{"formula": "Ti5CsSe8", "sg": "C2/m", "case": "As_Se defect (site 3 of 4), sublattice concentration 1/16", "xc": "r2SCAN meta-GGA", "a [Å]": 19.05, "b [Å]": 3.657, "c-axis lattice parameter [Å]": 9.284, "average distance from the dopant site to its 3 nearest neighbors [Å]": 2.506, "change in cell volume per atom [%]": 0.071}